gaseous ScH (name: scandium monohydride) was studied in binary-encounter-Bethe (BEB) theory on Hartree-Fock orbitals with an ωB97M-V threshold (remark: not checked against measurements; its ionization threshold is unsure; a ground state's spin is unsure; spin-contaminated), where its total electron-impact ionization cross section at 70 eV equals 6.03 Å².

Within ωB97M-V/SMD//B3LYP-D4, the first transition state in the aqueous cleavage of the Si-O bond of Si-OH at a bridgehead of the cage Si(OSiH2O)3SiH (a cluster model of SiO2) by acid hydrolysis with H3O⁺ (3 further explicit waters, etchant at 1 mol/L, associative path; at this point: Si-O forms and H transfer) is found to have a Si-O Wiberg bond order (bond to the leaving group) of 0.65, an intrinsic atomic orbital charge on the central Si of 1.89 e, an intrinsic atomic orbital charge on the leaving O of -0.76 e and a Si-O Wiberg bond order (forming bond) of 0.33.

Within PBEsol ΔSCF on r2SCAN+rVV10 geometries, an N atom (in C12H31GaN3; bonded to H, 2 C and Ga; donating an H bond to O) of reacted Ga(NEt2)3 (turned into C12H31GaN3 (with H from the slab, on O)) on α-cristobalite SiO2(101) with 4.9 single silanols per nm² (coverage 0.61 per nm²) (remark: its lab check passed, but had no case like this; other products may be lower) is found to have a core-level N 1s binding energy (from the vacuum level of the adsorbate-free surface, calibrated to one measured line) of 405.88 eV.

Within G0W0@ωB97X-D3(BJ)//ωB97X-D3(BJ), gaseous ZnEt2(NH3) (name: amminediethylzinc) (remark: not checked against measurements) is found to have a binding energy of occupied level 8 (counted from the highest, with levels of like energy grouped) of 13.9 eV, a binding energy of occupied level 9 (counted from the highest, with levels of like energy grouped) of 14.1 eV, a binding energy of occupied level 10 (counted from the highest, with levels of like energy grouped) of 14.3 eV, a binding energy of occupied level 11 (counted from the highest, with levels of like energy grouped) of 14.5 eV, a binding energy of occupied level 12 (counted from the highest, with levels of like energy grouped) of 15.3 eV and a binding energy of occupied level 13 (counted from the highest, with levels of like energy grouped) of 15.4 eV.

An O atom (bonded to 3 In and 1 Zn; 2.85 Å from the defect) at an O vacancy (charge 0; the missing O was bonded to 3 In; nearest metals In at 1.6 Å, In at 2.0 Å, In at 2.1 Å, Zn at 3.6 Å and Zn at 3.6 Å) in a-In-Zn-O (cation ratio In:Zn = 2:1) was studied in r2SCAN meta-GGA (remark: not checked against measurements; a learned potential made the glass; with the core hole its sign may differ), where its initial-state O 1s binding-energy shift (relative to its element's mean in the defect-free film) equals 0.01 eV and its initial-state O 1s binding-energy shift (relative to the same atom without the defect) equals 0.05 eV.

an As vacancy near the interface of Al₂O₃ on cation-terminated In₀.₅Ga₀.₅As(001) (7.9 Å deep in In₀.₅Ga₀.₅As, from interface 1 at its cation-terminated top (001) face bordering Al₂O₃) was studied in HISS (remark: one site in one model; shallow levels aren't counted), where its stable charge across the gap of In0.5Ga0.5As equals 1 e.

Within r2SCAN+rVV10//rev-vdW-DF2, CH₃CH₂CCHCCHCH adsorbed on the Co/Si-terminated CoSi₂(110) surface (remark: the same calculation in rev-vdW-DF2 missed its lab check) is found to have a formation energy (against CH4(g) and H2(g)) of 6.13 eV.

Within G0W0@ωB97X-D3(BJ)//ωB97X-D3(BJ), gaseous MoHCl4 (name: tetrachlorohydridomolybdenum) (remark: not checked against measurements) is found to have a binding energy of occupied level 13 (counted from the highest, with levels of like energy grouped) of 25.0 eV and a binding energy of occupied level 14 (counted from the highest, with levels of like energy grouped) of 25.5 eV.

BaTiO3 (P4mm) (tetragonal perovskite structure, in shear on (011) along [100], other stresses relaxed) was studied in RPBE (remark: in r2SCAN the structure is unstable, or nearly so, even before it's strained; the structure may change to another form before the highest stress), where its true shear stress (at 8.8% shear strain) equals 5.53 GPa, its true shear stress (at 9.2% shear strain) equals 5.79 GPa, its true shear stress (at 9.6% shear strain) equals 6.06 GPa, its true shear stress (at 10.1% shear strain) equals 6.22 GPa, its true shear stress (at 10.5% shear strain) equals 6.37 GPa and its true shear stress (at 11.4% shear strain) equals 6.49 GPa.

Within r2SCAN meta-GGA, gallium substituting for silicon (Ga(Si)) in beta-trisilicon tetranitride (P6₃/m) (neutral charge state with 1 unpaired electron) is found to have a displacement of Ga from the lattice site of 0.07 Å.

Within ωB97M-V//r2SCAN+rVV10, SiH₃(NiPr₂) adsorbed on the hydroxylated monoclinic HfO₂ (001) surface (7.6 bridging OH/nm²) (adsorbed without dissociation, 0.95/nm²) (remark: not checked against measurements) is found to have an adsorption energy (negative if bound) of -1.08 eV.

The reaction C2H5* + H* → C2H6(g) (recombinative desorption) at two top atoms that face each other across a trough (In-C2H5 and Sb-H) on otherwise bare InSb(110) (1.80 nm² surface cell) was studied in transition-state theory on rev-vdW-DF2//r2SCAN+rVV10 (remark: r2SCAN+rVV10 missed its lab check on barriers), where its log10 of the rate constant of crossing the barrier in s⁻¹ (300 °C) equals 6.1, its log10 of the rate constant of crossing the barrier in s⁻¹ (400 °C) equals 7.0 and its log10 of the rate constant of crossing the barrier in s⁻¹ (500 °C) equals 7.7.